First-principles data

## In₃Ga₃P₃Sb₂As in Cm, #8
DFT (PBEsol) results
alloy formation enthalpy from the P1 parent compounds InGaPAs and InGaPSb: -6.526 meV/atom

## In₃Ga₃P₃SbAs₂ in Cm, #8
DFT (PBEsol) results
alloy formation enthalpy from the P1 parent compounds InGaPAs and InGaPSb: 18.89 meV/atom